Computed values

Task: estimate the DFT (r2SCAN) result for tetragonal Ac2RhSiAs (P4/nmm, No. 129).
Answer: magnetic moment 0.02 Bohr magnetons per atom

Q: What does DFT (r2SCAN) give for SrZnO2 (Pnma)?
A: The magnetic moment is 0.00 Bohr magnetons per atom.

Task: estimate the DFT (r2SCAN) result for rhombohedral MgMnAu5Zn3 (R3m, No. 160).
Answer: magnetic moment 0.44 Bohr magnetons per atom

Q: What does DFT (r2SCAN) give for Cd3(BO3)2 (Pnnm)?
A: The magnetic moment is 0.00 Bohr magnetons per atom.

Task: estimate the DFT (r2SCAN) result for orthorhombic BaRh (Pnma, No. 62).
Answer: magnetic moment 0.00 Bohr magnetons per atom

Q: What does r2SCAN+rVV10 give for Cs2CaH4 (I4/mmm)?
A: The magnetic moment is 0.00 Bohr magnetons per atom.

Task: estimate the DFT-PBEsol result for LiLaSn (Pnma).
Answer: magnetic moment 0.00 Bohr magnetons per atom

Q: What does DFT (r2SCAN) give for cubic RhIr3 (Pm-3m, No. 221)?
A: The magnetic moment is 0.00 Bohr magnetons per atom.

Task: estimate the DFT (r2SCAN) result for monoclinic LiSi11BO24 (C2, No. 5).
Answer: magnetic moment 0.00 Bohr magnetons per atom

Q: What does DFT (r2SCAN) give for orthorhombic AcPd2Ga (Pnma, No. 62)?
A: The magnetic moment is 0.00 Bohr magnetons per atom.

Q: What does DFT (r2SCAN) give for cubic InI (Fm-3m, No. 225)?
A: The magnetic moment is 0.00 Bohr magnetons per atom.

Q: What does r2SCAN+rVV10 give for trigonal Zn2OF2 (P-3m1, No. 164)?
A: The magnetic moment is 0.00 Bohr magnetons per atom.

Q: What does r2SCAN+rVV10 give for CdP2H4 (I-42d)?
A: The magnetic moment is 0.00 Bohr magnetons per atom.

Task: estimate the r2SCAN+rVV10 result for cotunnite-type PbBr2 (Pnma, No. 62).
Answer: magnetic moment 0.00 Bohr magnetons per atom

Q: What does vdW-DF-cx give for orthorhombic SmSCl (Pmmn, No. 59) (remark: 4f moments left out)?
A: The magnetic moment is 0.00 Bohr magnetons per atom.

Task: estimate the DFT (r2SCAN) result for tetragonal AcGaGe (I-4m2, No. 119).
Answer: magnetic moment 0.00 Bohr magnetons per atom